First-principles data

At the DFT-HSE06 level, S_{O} in tetragonal lead titanium oxide (on the 1b site with 1 Ti neighbours at a mean 1.76 Å) (remark: an unsure finite-size correction; the host's gap is unsure) shows a (6+/0) level relative to the valence band maximum of 0.53 eV and a (6+/0) level's depth below the conduction band minimum of 2.61 eV.
At the DD-RSH-CAM level, Ir on Al's site in InAl7N8 (Cm) (an ordered alloy, on the 4b site with 4 N neighbours at a mean 1.90 Å) (remark: spin-orbit coupling matters here, and is left out; less sure for a partly filled d or f shell) shows a (−/2−) level relative to the valence band maximum of 4.65 eV and a (−/2−) level's depth below the conduction band minimum of 0.57 eV.
Experimentally, Ge (Fd-3m) has a defect level above the valence band of 0.16 eV (for Mn, first level of double acceptor) and a defect level below the conduction band of 0.37 eV (for Mn, double acceptor, A2- state, resistivity). At the DFT-HSE06 level, Mn on Ge's site in diamond-cubic Ge (Fd-3m) (remark: an unsure finite-size correction; spin-orbit coupling matters here, and is left out; less sure for a partly filled d or f shell; a charge may not be stable; this method missed its lab check) shows a (−/2−) level relative to the valence band maximum of 0.71 eV and a (−/2−) level's depth below the conduction band minimum of 0.05 eV.
According to DFT-HSE06, N on O's site in amorphous InGaZnO4 of low density (4.75 g/cm³) (at an O site originally bonded to Ga at 1.84 Å, Ga at 2.02 Å, In at 2.25 Å, Zn at 2.35 Å) (remark: a learned potential made the glass; not checked against measurements, and a related check on crystals missed; one site in one model) has a (+/−) level relative to the valence band maximum of 1.65 eV.
According to dielectric-dependent range-separated hybrid r²SCAN, free-standing 2H-WS2 monolayer with Si at the W site (remark: such values missed their lab check) has a (+/0) level relative to the valence band maximum of 0.41 eV, a (+/0) level's depth below the conduction band minimum of 2.52 eV, an ε(+1/0) − E_vac of -6.02 eV, a (0/−) level relative to the valence band maximum of 1.60 eV, a (0/−) level's depth below the conduction band minimum of 1.33 eV and an ε(0/-1) − E_vac of -4.83 eV.
According to HSE06 on r²SCAN geometries, an interstitial Mo impurity in hydrogenated silicon nitride dielectric (amorphous SiN:H, [H] = 20 at.%) (mean over cells' lowest sites) (remark: not checked against measurements; the glass is a bond-switching model; the guest binds to a flaw of the glass in some cells) has a (3+/2+) level relative to the valence band maximum of 1.32 eV.
At the DD-PBE0 on r²SCAN geometries level, an additional molybdenum atom in the amorphous HfAl2O5 matrix (mean over cells' lowest sites) (remark: not checked against measurements; a learned potential made the glass; charge or spin leaves the guest in some cells) shows a (2+/+) level relative to the valence band maximum of 5.02 eV and a (+/0) level relative to the valence band maximum of 5.07 eV.
At the DFT-HSE06 level, Ni_{i} in t-hafnium dioxide (remark: a lower state may be missing; less sure for a partly filled d or f shell; the host's gap may be too narrow; this method missed its lab check) shows a (2+/+) level relative to the valence band maximum of 3.66 eV, a (2+/+) level's depth below the conduction band minimum of 2.65 eV, a (+/2−) level relative to the valence band maximum of 5.11 eV and a (+/2−) level's depth below the conduction band minimum of 1.21 eV.